DFT results

compound; symmetry; functional; volume per atom [A^3/atom]
Mg9FeO10(OH)2; P3m1; r²SCAN+rVV10; 9
Cs₃W₂Br₉; P6₃/mmc; HSEsol; 33